Simulation summary

CuAg₂N (space group C2/m) (lattice fixed to that of CuAg₂O) was studied in LDA+U, where its average DOS within approximately ±0.2 eV of the Fermi level equals 0.451 states/eV per atom. Within DFT (LDA), ScSbSeTe₂ (space group R3̄m) is found to have an average DOS within approximately ±0.2 eV of the Fermi level of 0.106 states/eV per atom. Within DFT-PBEsol, Co5Ir (space group P4/mmm) (-1.5% biaxial strain in the (001) plane) is found to have an average DOS within approximately ±0.2 eV of the Fermi level of 1.272 states/eV per atom, a spin polarization near the Fermi level of -43.07 %, a highest spin moment of any atom of 1.653 μ_B, a ΔE vs. the undeformed cell of 5.275 meV/atom and an average in-plane normal stress (+ tensile, − compressive) of -5.096 GPa. CuTiNS (space group R3̄m) (at 16 GPa) was studied in DFT-PBEsol, where its average DOS within approximately ±0.2 eV of the Fermi level equals 0.102 states/eV per atom. ZrNbGa (space group I4/mmm) (+2% uniaxial strain parallel to [110]) was studied in mBEEF, where its average DOS within approximately ±0.2 eV of the Fermi level equals 0.845 states/eV per atom. Within DFT (LDA), CaFeGe₂ (space group Cmcm) is found to have an average DOS within approximately ±0.2 eV of the Fermi level of 0.884 states/eV per atom and a highest spin moment of any atom of 1.577 μ_B. Sc₂TiO (space group P6₃/mmc) ((0001)-plane biaxial strain: -1%) was studied in WC, where its average DOS within approximately ±0.2 eV of the Fermi level equals 0.888 states/eV per atom. IrCo₇ (space group Fm3̄m) was studied in MS-B86bl, where its average DOS within approximately ±0.2 eV of the Fermi level equals 0.698 states/eV per atom, its spin polarization near the Fermi level equals -45.59 % and its highest spin moment of any atom equals 1.930 μ_B. Within r2SCAN+SOC, ZrNi2Si2 (space group I4/mmm) (+1% biaxial strain in the (100) plane) is found to have an average DOS within approximately ±0.2 eV of the Fermi level of 0.569 states/eV per atom. Within MS-B86bl, SrCuSb (space group P4/nmm) (on the lattice of SrCuBi) is found to have an average DOS within approximately ±0.2 eV of the Fermi level of 0.136 states/eV per atom. Within HISS, Gd4BiSbN4 (space group P4/mmm) (on the lattice of Gd4BiSbO4) is found to have an average DOS within approximately ±0.2 eV of the Fermi level of 0.315 states/eV per atom, a spin polarization near the Fermi level of 65.28 % and a highest spin moment of any atom of 6.915 μ_B. Within DFT-PBEsol, hcp tantalum (space group P6₃/mmc) is found to have an average DOS within approximately ±0.2 eV of the Fermi level of 1.287 states/eV per atom. Within DFT (LDA), ordered In₀.₅Al₀.₅S (space group C2/m) is found to have an average DOS within approximately ±0.2 eV of the Fermi level of 0.066 states/eV per atom. Pt₂Pd₅ (space group C2/m) ((001)-plane biaxial strain: -2%) was studied in DFT-PBEsol, where its average DOS within approximately ±0.2 eV of the Fermi level equals 1.832 states/eV per atom, its ΔE vs. the undeformed cell equals 8.751 meV/atom and its average in-plane normal stress (+ tensile, − compressive) equals -4.839 GPa. Within MGGAC, Y₄SiGeSe₂ (space group Cmmm) (lattice fixed to that of Y₄SiGeTe₂) is found to have an average DOS within approximately ±0.2 eV of the Fermi level of 0.173 states/eV per atom. Within DFT (LDA), A15 V₃Ge (+1.8% shear deformation between [110] and [001]) is found to have an average DOS within approximately ±0.2 eV of the Fermi level of 1.579 states/eV per atom.